First-principles data

crystal	symmetry	theory	theoretical band gap [eV]
Mg7HfSn7GeF48	R3, rhombohedral	r²SCAN	3.9
BaSi2O5 (barium disilicate)	P21/c, monoclinic	HSE	6.6
Sr2ZrGeO6	Ima2, orthorhombic	HSE	4.5
LuAcS3	Cmcm, orthorhombic	HSE	1.7